DFT results

dissociation of adsorbed CH₂OH into adsorbed CHOH and H on the N/Ti-terminated TiN(100) surface | r²SCAN+rVV10//rev-vdW-DF2 (remark: the same calculation in rev-vdW-DF2 missed its lab check) | intrinsic activation energy of the surface step, from the adsorbed reactant 1.81 eV
reaction W(N(CH3)2)* → W(CH3NCH2)* + H* on Si-terminated tetragonal WSi2(112) | optB88-vdW//rev-vdW-DF2 (remark: the same calculation in rev-vdW-DF2 missed its lab check; the barrier may be too low, as DFT didn't follow the whole path) | intrinsic activation energy of the surface step, from the adsorbed reactant 0.98 eV